Compound, Symmetry, Functional, Incompressibility [GPa]
CaYS2, C2/m, DFT (PBEsol), 80
K3Au3As2, "R-3m, No. 166", DFT (r2SCAN), 26
Sr2Pt3Zn6, "P-62m, No. 189", PET-OMat-S (machine-learned potential), 59
BaScCuTe3, Cmcm, MACE-MPA-0 (machine-learned potential), 38
CsKPdH6, F-43m, DFT (PBEsol), 15
ordered CuInTe0.5S1.5, "C2, No. 5", PET-OMat-S (machine-learned potential), 57
Fe2ZnAl, "I-4m2, No. 119", PET-OMat-S (machine-learned potential), 133
Rh2CuAl3, "P4/mmm, No. 123", DFT (PBEsol), 181
Sr4CaZn, "P4/mmm, No. 123", PET-OMat-S (machine-learned potential), 15
Rh3Bi2Se2, "C2/m, No. 12", PET-OMAD-S (machine-learned potential), 71
Y4CN, "Imma, No. 74", DFT (PBEsol), 78
WMoPd4, P4/mmm, DFT (PBEsol), 238